Within DFT (PBEsol), a substitutional gallium impurity at the indium site (Ga_In) (site 2 of 2) in ScIn2CrO6 (No. 146) (1 in 8) is found to have a substitutional energy of -0.42 eV. Within HSE06+D3(BJ), a substitutional nitrogen impurity at the sulfur site (N_S) (site 4 of 7) in NbW3S7Te (No. 156) (1 in 21) is found to have a substitutional energy of 2.34 eV. Within PET-OMat-S (machine-learned potential), a substitutional silver impurity at the manganese site (Ag_Mn) in MgMnHfSe4 (No. 74) (1 in 4) is found to have a substitutional energy of 0.85 eV. A substitutional nitrogen impurity at the sulfur site (N_S) (site 4 of 4) in Y2MnS4 (No. 36) (1 in 16) was studied in DFT (PBEsol) (remark: not the ground state), where its substitutional energy equals 1.59 eV. Within DFT (PBEsol), a substitutional zirconium impurity at the bismuth site (Zr_Bi) in pyroxene-type BiGaO3 (1 in 8) is found to have a substitutional energy of -4.07 eV. Within r2SCAN meta-GGA, a substitutional platinum impurity at the gold site (Pt_Au) (site 1 of 2) in Pd12Au3Sb (No. 123) (1 in 6) is found to have a substitutional energy of 0.28 eV. Within r2SCAN meta-GGA, a substitutional gallium impurity at the aluminum site (Ga_Al) (next to 6 Ni) in ZrNiCuAl (No. 164) (1 in 8) is found to have a substitutional energy of 0.19 eV. Within DFT-LDA, substitutional potassium on the rubidium site in tetragonal CsRbOsO$_4$ (I-4, no. 82) (1 in every 4 substituted) (remark: doubtful: it includes the strain energy of another functional's geometry) is found to have a substitutional energy of -0.01 eV.